calcium copper oxide (CaCuO2) in Cmcm, #63, (001) surface plane, 7.7 Å thick film
functional: r2SCAN
surface energy: 1.04 J/m2

yttrium gold oxide (YAuO2) in P6_3/mmc, #194, (10-10) surface plane, 9.2 Å thick film
functional: MACE-MPA-0+D3(BJ) (machine-learned potential)
surface energy: 1.03 J/m2

Sr-Ag-Zn compound SrAg2Zn in R-3m, #166, (11-20) surface plane, 6.8 Å thick film
functional: PBEsol
surface energy: 0.82 J/m2

MgGa2GeN4 in I-42m, (100) surface, 11.4 Å film
functional: mBEEF
remark: doubtful: it includes the strain energy of another functional's geometry
surface energy: 3.24 J/m2

titanium oxide (Ti6O) in Cmmm, #65, (010) surface plane, 8.1 Å thick film
functional: PBEsol
surface energy: 2.74 J/m2

Fe-Pt compound Fe3Pt in I4/mmm, #139, (100) surface plane, 3.7 Å thick film
functional: MACE-MPA-0 (machine-learned potential)
surface energy: 2.12 J/m2

ZrGe3 in Cmcm, (001) surface, 7.6 Å film
functional: PET-OMat-S (machine-learned potential)
surface energy: 0.92 J/m2

Au-Sn compound Au3Sn2 in Fdd2, #43, (010) surface plane, 10.4 Å thick film
functional: MACE-MPA-0 (machine-learned potential)
surface energy: 0.39 J/m2

IrRhPd in P-3m1, (10-10) surface, 4.7 Å film
functional: r2SCAN+SOC
remark: doubtful: it includes the strain energy of another functional's geometry
surface energy: 2.31 J/m2

potassium scandium selenide (KScSe2) in R-3m, #166, (11-20) surface plane, 9.9 Å thick film
functional: PBEsol
surface energy: 0.57 J/m2

W-Co compound W2Co in I4/mcm, #140, (101) surface plane, 9.2 Å thick film
functional: SCAN+rVV10
remark: doubtful: it includes the strain energy of another functional's geometry
surface energy: 3.92 J/m2

La-Pd-Ag compound La4Pd2Ag5 in P2/m, #10, (001) surface plane, 8.9 Å thick film
functional: HSE06
remark: doubtful: it includes the strain energy of another functional's geometry
surface energy: 0.97 J/m2